First-principles data

Formula & Symmetry & System & Functional & Remark & Highest optical phonon frequency at Γ [cm^-1] \\
\hline
ZrSi2-type hafnium digermanide & - & - & PBEsol & without LO-TO splitting & 240 \\
TlY2RbS4 & P-6m2, No. 187 & - & LDA & without LO-TO splitting & 315 \\
TiTaCr4 & F-43m & +2% biaxial strain in the (110) plane, other dimensions held & PBEsol & without LO-TO splitting & 397 \\
Ga3InPSb3 & P3m1, No. 156 & -1% uniaxial strain along [0001] & PET-OMat-S (machine-learned potential) & without LO-TO splitting & 322 \\